Simulation summary

## Ta (Im-3m), Cr on Ta's site at the 1/2⟨111⟩ 71° mixed dislocation, Burgers vector 1/2⟨111⟩, line along ⟨111⟩, glide plane (110), one defect per 8.5 Å of line
DFT-PBEsol results
distance between Cr and its closest neighboring atom at the core: 2.42 angstrom
Löwdin atomic charge of Cr at the dislocation core: 0.33 e
distance from the dislocation core center to the most stable site: 1.4 angstrom
percentage excess in Voronoi volume at its preferred site in the pristine core: -4.4 %

## Si (Fd-3m), Cr substituting for Si at an undissociated screw dislocation, Burgers vector 1/2⟨110⟩, line along ⟨110⟩, core structure: glide set, reconstructed with a double period, one defect per 15.4 Å of line
DFT-r2SCAN results
nearest-neighbour distance of Cr in the bulk, charge state 0: 2.41 angstrom
net charge on the chromium atom from Löwdin population analysis, for the bulk defect with total charge 0: 0.72 e
Hirshfeld magnetic moment of Cr in the bulk in charge state 0: 2.75 μ_B
relaxation volume in the bulk, charge state 0: 3.4 Å³

## added Cr atom in a-SiN:H (H content 20 at.%), charge +1, mean over cells' lowest sites
DFT-r2SCAN results
remark: this method missed its lab check; the glass is a bond-switching model; the guest binds to a flaw of the glass in some cells
dNN of Cr: 1.75 angstrom